Calculated properties

Q: What does LDA give for CaLaRu2Sn2 in P4mm?
A: The lowest zone-center optical phonon frequency (negative if imaginary) is 79.87 cm-1.

Q: What does HSE06 give for Pb5Ge4Si3 in P3m1?
A: The calculated energy band gap is 0.0 eV.

Task: estimate the PET-MAD-S 1.6 (machine-learned potential) result for Ag2PbZrS2Se2 in C2.
Answer: ΔHf -0.8 eV/atom

Q: What does SevenNet-0 (machine-learned potential) give for BaAgAuF6 in C2 (remark: without LO-TO splitting)?
A: The highest-frequency Γ mode without LO–TO splitting is 539 cm-1.

Q: What does PBEsol give for Ti2Mo in P4/mmm?
A: The V/N is 16 A^3/atom.

Task: estimate the SevenNet-l3i5 (machine-learned potential) result for BeZn4Se2Te3 in Cm.
Answer: lowest zone-center optical phonon frequency (negative if imaginary) 42.95 cm-1

Q: What does Stillinger-Weber (force field) give for Hg5S2Se2Te in R3m?
A: The bulk elastic modulus is 54 GPa.

Task: estimate the r²SCAN result for magnesium selenide in I-4m2.
Answer: ω_max(Γ) of the simulation cell 307.1 cm-1

Q: What does SevenNet-l3i5 (machine-learned potential) give for rutile MoO2 in P42/mnm (+3.6% shear strain between [110] and [001])?
A: The ΔE vs. the undeformed cell is 1.464 meV per atom and the shear stress is 1.366 GPa.

Task: estimate the r²SCAN result for IrLiIn2 in Fm-3m (on the lattice of IrRhIn2).
Answer: λe-ph 0.387 and average distance an electron travels between collisions at room temperature 12.52 nm

Task: estimate the MS0 result for AgZnSH in R-3m (remark: doubtful).
Answer: electron effective mass 0.50 m_e

Q: What does r²SCAN give for AgCoP in F-43m (on the lattice of RhCoP)?
A: The average nearest-neighbor distance ⟨dNN⟩ is 2.307 angstrom and the average Ag-site bond length (4 nearest neighbors) is 2.307 angstrom.

Task: estimate the PBEsol result for Y2ZnAl in P4/mmm.
Answer: DOS within ~0.2 eV of EF 0.604 states/eV per atom, average vF 3.355 10⁵ m/s, Hill-averaged shear modulus GH 41.14 GPa, Young's modulus (Voigt–Reuss–Hill average) 102.7 GPa, elastic tensor component C11 97.43 GPa and elastic tensor component C12 49.22 GPa

Task: estimate the r²SCAN result for Ni2Ga2Al in P-3m1 (+1% biaxial strain in the (0001) plane).
Answer: V/N 14 A^3/atom

Q: What does r²SCAN give for Sc2C3N6 in C2/m?
A: The V/N is 11 A^3/atom.

Q: What does evGW0@PBEsol give for CdZnGeO4 in Imma (on the lattice of CdZnSnO4)?
A: The calculated minimum vertical band gap is 1.411 eV.